Simulation summary

Compound	System	Functional	Remark	Result
Si(OSiH3)(OH)2-OSiH3 + 2 HF reaction (aqueous, Si-O cleavage, SiO2 cluster model)	with 3 extra water molecules treated explicitly, 1 mol L⁻¹ preassembled etchant, via an associative pathway	ωB97M-V/C-PCM//B3LYP-D4	this method missed its lab check	Gibbs free energy of the reactant complex relative to the separated reactants at 25 °C 36.3 kJ mol⁻¹; ΔG_TS1 referenced to the separate reactants (Si–F bond making and H transfer, T = 25 °C) 70.2 kJ mol⁻¹; relative free energy ΔG of the adduct IM1 at 25 °C (separated reactants taken as zero) 52.6 kJ mol⁻¹; second-intermediate free energy referenced to the free reactants (adduct, 25 °C) 44.4 kJ mol⁻¹; G(TS3, Si-O breaking) − ΣG(isolated reactants) at 25 °C 44.9 kJ mol⁻¹; ΔG of the product complex vs. separated reactants (25 °C) 17.2 kJ mol⁻¹
the aqueous cleavage of the Y-O bond of YCl2(H2O)-OY(OH)2(H2O) (a cluster model of Y2O3) by HF	3 further explicit waters, etchant at 1 mol/L, a path on which the metal first binds the new group	r2SCAN-D4/SMD//B3LYP-D4	this method missed its lab check; includes the metal's uptake of water; the metal may hold too few waters; forms with a further bridge, which can be much lower, were left out	Gibbs free energy of the reactant complex relative to the separated reactants at 25 °C -110.4 kJ mol⁻¹; G(TS1) − G(separated reactants) for Y–F formation at 25 °C -90.1 kJ mol⁻¹; relative Gibbs energy of intermediate 1 (bond intact, new group other than H2O on the metal center, 25 °C, separated reactants = 0) -128.1 kJ mol⁻¹; ΔG‡ of TS2 (2 H transfers) measured from the separated reactants at 25 °C -99.7 kJ mol⁻¹; G(INT2) − G(separated reactants) at 25 °C (bond intact, new non-aqua ligand on the metal) -93.0 kJ mol⁻¹; G(TS3, Y-O breaking) − ΣG(isolated reactants) at 25 °C -89.5 kJ mol⁻¹
aqueous Si-Ge scission with HF as the etching species (Si(GeH3)F2-GeH3 cluster for SiGe)	3 additional explicit H₂O, etchant at 1 mol L⁻¹, associative reaction path	ωB97M-V/C-PCM//B3LYP-D4	this method missed its lab check	Gibbs free energy of the reactant complex relative to the separated reactants at 25 °C 25.9 kJ mol⁻¹; ΔG_TS1 referenced to the separate reactants (Si–F bond making and H transfer, T = 25 °C) 35.7 kJ mol⁻¹; relative free energy ΔG of the adduct IM1 at 25 °C (separated reactants taken as zero) 28.4 kJ mol⁻¹; G(TS2) − G(separated reactants) for the Si–Ge bond-breaking step at 25 °C 76.2 kJ mol⁻¹; ΔG(IM2) relative to isolated reactants (bond cleaved, new group on central atom, T = 25 °C) 67.8 kJ mol⁻¹; ΔG of the product complex vs. separated reactants (25 °C) -64.7 kJ mol⁻¹
breaking of the Si-N bond by F⁻(aq) in silicon nitride modeled as the cluster SiF3-NHSiH3	3 additional explicit H₂O, etchant at 1 mol L⁻¹, associative reaction path	ωB97M-V/C-PCM//B3LYP-D4	this method missed its lab check	Gibbs free energy of the reactant complex relative to the separated reactants at 25 °C 23.7 kJ mol⁻¹; relative free energy ΔG of the adduct IM1 at 25 °C (separated reactants taken as zero) -36.1 kJ mol⁻¹; G(TS2) − ΣG(isolated reactants) for the Si–O bond-forming step at 25 °C -7.1 kJ mol⁻¹; second-intermediate free energy referenced to the free reactants (adduct, 25 °C) -10.0 kJ mol⁻¹; G(TS3, 2 H transfers) − ΣG(isolated reactants) at 25 °C 12.2 kJ mol⁻¹; free energy of adduct intermediate IM3 with respect to the isolated reactants at 25 °C -57.2 kJ mol⁻¹